{"formula": "free-standing rock-salt (Fm-3m) MgO(210) slab with 19 cation layers", "case": "bare surfaces", "xc": "r2SCAN+rVV10", "remark": "not checked against measurements", "surface stress along the 4.19 Å cell edge (tensile positive) [N/m]": 4.90, "surface stress τ transverse to the 4.19 Å unit-cell edge (τ > 0 tensile) [N/m]": -1.79, "absolute in-plane shear surface stress parallel to the 4.19 Å cell edge [N/m]": 0.00}